Calculated properties

matlockite-type CaHCl, neutral H vacancy (VH), 48-atom cell by PBEsol -> net spin moment of the cell 1 μB, largest spin moment on one atom 0.051 μB
Cd2Zn4S5Se (space group Pm), Ga substituting for Cd (next to 3 S and 1 Se), 1 in 4 by PET-OMat-S (machine-learned potential) -> substitution energy 0.71 eV